{"compound": "amorphous InGaZnO4 of low density (5.53 g/cm³)", "system": "O atom (bonded to 2 Ga and 1 Zn; 3.44 Å from the defect) at interstitial H (charge -1; as a hydroxyl; nearest metals Zn at 2.4 Å, Zn at 2.4 Å, Ga at 2.5 Å, In at 2.9 Å and Ga at 2.9 Å)", "method": "LAK on r²SCAN geometries", "remark": "such values missed their lab check; a learned potential made the glass; metals trap two of the electrons, and in HSE06 such forms are almost never as stable as charge +1; includes a lasting rearrangement of the glass", "quadrupole coupling C_Q of ¹⁷O [MHz]": 4.18}